When monoclinic Cd3HgSn2Si2P8 in C2 is calculated with PET-MAD-S 1.6 (machine-learned potential), the bulk modulus B_0 is 67 GPa.

When triclinic Ga3Al2B10P15 in P1 (two dopants in close proximity) is calculated with SOGGA, the calculated maximum bandgap in the neighbourhood of the Fermi energy is 0.480 eV and the calculated E_LUMO − E_HOMO is 0.480 eV.

We ran PBEsol on Hf substituting for Sr (next to 3 Au and 4 Cu) in Sr2AuCu in P21/m (1 in 16) and found that its electronic DOS in a window of about ±0.4 eV centered on the Fermi energy is 0.572 states/eV per atom.

When Si substituting for O in Li2O in Fm-3m (1 in 16) is calculated with HLE16, the total spin moment per cell is 2 μB and the largest local magnetic moment (spin contribution) is 0.622 μB.

When the (001) surface plane of monoclinic VSiO3 in C2/c (slab thickness = 9.9 Å) is calculated with PBEsol (remark: not the ground state), the work function is 4.33 eV.

We ran HSE03 on a neutral Fe interstitial in trigonal BaOsFeO6 in P312 (cell size N_atoms = 27) and found that its total spin moment per cell is 16 μB and its largest local magnetic moment (spin contribution) is 4.045 μB.

When K3TaNb2O9 in Pm is calculated with HSE06, the calculated maximum bandgap in the neighbourhood of the Fermi energy is 3.361 eV and the calculated E_LUMO − E_HOMO is 3.361 eV.

We ran mBEEF on a neutral Y vacancy defect (14-fold site) in tetragonal Y4AuAl3 in P4/mmm (cell size N_atoms = 32) and found that its electronic DOS in a window of about ±0.4 eV centered on the Fermi energy is 0.477 states/eV per atom.

Experiment gives bulk TeO2 (α, P41212) an optical gap of 3.75 eV. When the (010) surface plane of orthorhombic TeO2 in Fdd2 (slab thickness = 10.6 Å) is calculated with r2SCAN, the calculated energy band gap is 3.56 eV.

When the (110) surface plane of cubic NiAlGe in F-43m (slab thickness = 9.9 Å) is calculated with SG4, the work function is 4.60 eV.

We ran DD-r²SCANH on Se substituting for S (site 2 of 3) in P2S5 in C2/c (1 in 40) and found that its calculated maximum bandgap in the neighbourhood of the Fermi energy is 3.286 eV and its calculated E_LUMO − E_HOMO is 3.286 eV.

When the (10-11) surface plane of rhombohedral Ag7Cu2 in R-3 (slab thickness = 8.3 Å) is calculated with r2SCAN, the work function is 4.10 eV.